Computed values

1. Zr2Si in I4/mcm, +1.5% uniaxial strain along [001], other dimensions held: LAK D(E) averaged from about 0.2 eV below to about 0.2 eV above E$_F$ 0.467 states/eV per atom
2. Pb6Cd4Se4TeS5 in Pm, -4.5% uniaxial strain along [100]: HSE a-axis lattice constant 6.973 Å, lattice constant b 4.248 Å, cell parameter along the c axis 17.61 Å, ρ 7.372 g cm⁻³, ⟨d$_{NN}$⟩ 2.801 Å, min. Cd–1NN distance 2.587 Å
3. Co$_2$YZr$_2$ in I4/mmm: GGA-PBEsol ΔH$_f$ -0.22 eV/atom
4. vanadium titanium rhenium sulfide V2TiReS8 in Pmm2, ordering with Pmm2 symmetry, 0% of pairs unlike: r²SCAN+D3(BJ) net magnetization 0.17 μ_B/atom
5. RhTi$_3$ in Cmcm: mBEEF ΔH$_f$ -0.50 eV/atom
6. BaGe$_3$Te$_4$ in Pm, -0.75% biaxial strain in the (100) plane: r²SCAN longest Ba–neighbour distance in the first coordination sphere 3.650 Å, lattice strain perpendicular to the (100) planes 1.295 %
7. ordered Ta$_{0.25}$Nb$_{0.75}$B in Pm$\bar{3}$m, +0.8% uniaxial strain along [110]: r²SCAN+D3(BJ) V/N 12.1 Å³/atom
8. Mg2HfGeO6 in R3, +3.6% uniaxial strain along [0001]: MN12-SX calculated E$_{gap}$ 5.65 eV